La2NiGa10 (I4/mmm): calculated and measured properties

Lattice constant c
- calculated, r²SCAN: 26.08 Å
- calculated, GGA-PBE: 26.43 Å
- expt.: 26.41 Å (Ce2NiGa10 type)

Lattice constant a
- calculated, GGA-PBE: 4.38 Å
- calculated, r²SCAN: 4.339 Å
- expt.: 4.292 Å (Ce2NiGa10 type)